Computed values

PBEsol run on L10 FeNi, uniaxial strain ε = -1.2% along [001] finished: average strain perpendicular to the loading direction = 0.485 %
HSE06 run on tetragonal BaBiFSe2 (P4/nmm), uniaxial strain ε = +0.5% along [110] finished: average strain perpendicular to the loading direction = -0.157 %
r²SCAN run on tetragonal CoHf4P (P4/mcc), uniaxial strain ε = -0.75% along [001] finished: average strain perpendicular to the loading direction = 0.174 %
PBEsol run on tetragonal B2FeW2 (P4/mbm), uniaxial strain ε = +1.5% along [001] finished: average strain perpendicular to the loading direction = -0.529 %